Simulation summary

Task: estimate the DFT-r2SCAN result for Si: silicon with 1 As and 1 C added, and 3 Si removed, structure 72c75f.
Answer: energy from the start -0.36 eV

Q: What does effective-mass theory with HSE06 parameters and dopant level, in ionisation statistics give for Si-doped GaAs (1×10¹³ cm⁻³) under +0.3% strain?
A: The freeze-out temperature is 33.9 K.